Calculations on interstitial P diffusion in hexagonal tungsten carbide (#187) (in its equilibrium configuration P kicks out a host C atom and occupies its site) with PBEsol on rescaled r²SCAN geometries (remark: not checked against measurements; the small cell strains the interstitial, raising its energy; the small cell strains the saddle, raising its energy; the barrier within one plane is at rougher settings; one hop wasn't confirmed by a DFT saddle, so a barrier may be higher) yield a classical (001) in-plane migration barrier (no ZPE) of 1.80 eV and a ZPE-corrected (001) in-plane migration barrier (ZPE from r2SCAN) of 1.78 eV. With HSE06 on r²SCAN geometries, we obtain for an In atom (bonded to 6 O at 2.12 to 2.55 Å) in non-crystalline In-Zn oxide of metal composition In:Zn = 1:1 (pristine structure from quench run 5) (remark: such values missed their lab check, which had only other elements; a learned potential made the glass) a ¹¹⁵In quadrupolar coupling constant C_Q of 103 MHz. With r²SCAN, we obtain for an O atom (bonded to 1 Ga and 2 Zn; 3.59 Å from the defect) at an O vacancy (charge +2; the missing O was bonded to 4 Zn; nearest metals Zn at 2.5 Å, Zn at 2.6 Å, Zn at 2.6 Å, Zn at 2.9 Å and Zn at 3.0 Å) in amorphous In-Ga-Zn oxide (In:Ga:Zn = 5:1:6) (remark: such values missed their lab check; a learned potential made the glass) a NQCC C_Q for ¹⁷O of 5.91 MHz and an asymmetry η<sub>Q</sub> of the quadrupole coupling tensor of 0.04. Calculations on the CF<sub>2</sub>C(O)CHC(CF<sub>3</sub>)O* → CF<sub>2</sub>C(O)CC(CF<sub>3</sub>)O* + H* step on the (001) face of Al/Cu-terminated η2-CuAl, indexed with b < c < a with harmonic transition-state theory on RPBE//rev-vdW-DF2 yield a log₁₀ of the forward rate constant k<sub>f</sub> (s⁻¹) at 200 °C of -3.8, a log₁₀ of the forward rate constant k<sub>f</sub> (s⁻¹) at 300 °C of -0.8, a log₁₀ of the forward rate constant k<sub>f</sub> (s⁻¹) at 400 °C of 1.4 and a 300 °C reverse rate constant per site at unit coverages, log10(k/s⁻¹) of 5.4.